DFT results

DFT (PBEsol) run on AgI (space group Fm-3m), +1.6% biaxial strain in the (001) plane, other dimensions held finished: E(ε) − E(0) = 4.188 meV atom⁻¹, average of the two in-plane principal stresses (tension taken as positive) = 1.501 GPa
DFT (PBE) run on ordered CsCl0.25Br0.75 (space group Cmmm, No. 65), (001)-plane biaxial strain: -1.5% finished: E(ε) − E(0) = 1.916 meV atom⁻¹, average of the two in-plane principal stresses (tension taken as positive) = -0.493 GPa
PET-OMAD-S (machine-learned potential) run on PdAuSn8 intermetallic (space group C222, No. 21), under +2.25% shear between [001] and [100] finished: E(ε) − E(0) = 1.362 meV atom⁻¹, shear stress σ_s = 0.803 GPa
SevenNet-l3i5+D3(BJ) (machine-learned potential) run on Ga4TeSe3 (space group P3m1), -2.4% uniaxial strain along [11-20] finished: E(ε) − E(0) = 2.402 meV atom⁻¹, σ (uniaxial, tension positive) = -1.235 GPa
CHGNet 0.3.0 (machine-learned potential) run on paraelectric lithium metatantalate, -1% strain applied along the [0001] axis finished: E(ε) − E(0) = 0.526 meV atom⁻¹, σ (uniaxial, tension positive) = -1.528 GPa
SevenNet-l3i5 (machine-learned potential) run on Na3PaF8 (space group I4/mmm), -1.2% uniaxial strain along [001] finished: E(ε) − E(0) = 0.513 meV atom⁻¹, σ (uniaxial, tension positive) = -0.981 GPa
DFT (PBE) run on ordered Sn0.25Si0.25Ge0.5 (space group P3m1, No. 156), ε = +3% along [1-100], all other strain components zero finished: E(ε) − E(0) = 7.363 meV atom⁻¹, σ (uniaxial, tension positive) = 3.010 GPa
DFT (PBEsol) run on Mg2H2GeO5 (space group Imm2, No. 44), under +1.5% shear between [010] and [001] finished: E(ε) − E(0) = 0.099 meV atom⁻¹, shear stress σ_s = 0.165 GPa
DFT (PBEsol) run on scandium indium nitride Sc6InN7 (space group R-3m, No. 166), (0001)-plane biaxial strain: +3% (remark: doubtful) finished: E(ε) − E(0) = 28.28 meV atom⁻¹
DFT (PBEsol) run on WN2 (space group P63/mmc), +2.4% uniaxial strain along [0001] finished: E(ε) − E(0) = 14.73 meV atom⁻¹, σ (uniaxial, tension positive) = 20.99 GPa
GFN1-xTB (tight binding) run on beta-elemental tin (space group I41/amd, No. 141), ε = -2.4% along [110], all other strain components zero finished: E(ε) − E(0) = 6.668 meV atom⁻¹, σ (uniaxial, tension positive) = -4.042 GPa
DFT (PBE) run on TaAg3 intermetallic (space group Pm-3m, No. 221), -1.5% strain applied along the [111] axis (remark: doubtful) finished: E(ε) − E(0) = 1.392 meV atom⁻¹
DFT-LDA run on LuSi2NbO8 (space group I-4m2, No. 119), (001)-plane biaxial strain: +1.5% finished: E(ε) − E(0) = 5.868 meV atom⁻¹, average of the two in-plane principal stresses (tension taken as positive) = 5.770 GPa
PET-MAD-S 1.6 (machine-learned potential) run on Al4N3P (space group Pm, No. 6), (001)-plane biaxial strain: +0.5% finished: E(ε) − E(0) = 0.570 meV atom⁻¹, average of the two in-plane principal stresses (tension taken as positive) = 1.462 GPa
GFN1-xTB (tight binding) run on ordered W0.75Mo0.25Se1.75Te0.25 (space group P3m1, No. 156), +3% strain applied along the [1-100] axis finished: E(ε) − E(0) = 8.276 meV atom⁻¹, σ (uniaxial, tension positive) = 4.454 GPa
DFT (PBE) run on ordered Hf0.25Zr0.75O2 (space group C222, No. 21), (001)-plane biaxial strain: +2.25% finished: E(ε) − E(0) = 7.735 meV atom⁻¹, average of the two in-plane principal stresses (tension taken as positive) = 3.805 GPa
PET-OMat-S (machine-learned potential) run on NiFe intermetallic (space group Cm, No. 8), (001)-plane biaxial strain: -2% finished: E(ε) − E(0) = 6.894 meV atom⁻¹, average of the two in-plane principal stresses (tension taken as positive) = -5.085 GPa
r2SCAN+D3(BJ) run on niobium molybdenum selenide NbMo3Se8 (space group Pmm2, No. 25), +3% strain applied along the [001] axis finished: E(ε) − E(0) = 8.870 meV atom⁻¹, σ (uniaxial, tension positive) = 4.609 GPa
DFT (PBE) run on tin copper oxide SnCuO2, 2D form, +0.8% uniaxial strain along the shortest lattice vector finished: E(ε) − E(0) = 0.415 meV atom⁻¹, uniaxial stress (tension positive) = 0.439 N/m
Stillinger-Weber (force field) run on ordered CdS0.5Te0.5 (space group P3m1, No. 156), (0001)-plane biaxial strain: +3% finished: E(ε) − E(0) = 15.35 meV atom⁻¹, average of the two in-plane principal stresses (tension taken as positive) = 2.779 GPa
rigid-ion Morse (force field) run on ordered Sn0.75Ge0.25O2 (space group Pmmm, No. 47), (001) in-plane biaxial strain of -1.5%, no out-of-plane cell relaxation finished: E(ε) − E(0) = 10.38 meV atom⁻¹, average of the two in-plane principal stresses (tension taken as positive) = -10.14 GPa
SevenNet-l3i5 (machine-learned potential) run on indium gallium zinc oxide (space group R3m, No. 160), -0.5% strain applied along the [11-20] axis finished: E(ε) − E(0) = 0.135 meV atom⁻¹, σ (uniaxial, tension positive) = -0.710 GPa
DFT (PBEsol) run on AlN (space group F-43m), -0.8% biaxial strain in the (001) plane finished: E(ε) − E(0) = 1.211 meV atom⁻¹, average of the two in-plane principal stresses (tension taken as positive) = -2.257 GPa
CHGNet 0.3.0 (machine-learned potential) run on tantalum molybdenum sulfide Ta4MoS10, 2D form, biaxially strained in plane by +0.8% finished: E(ε) − E(0) = 1.291 meV atom⁻¹, mean normal membrane stress (tension positive) = 0.790 N/m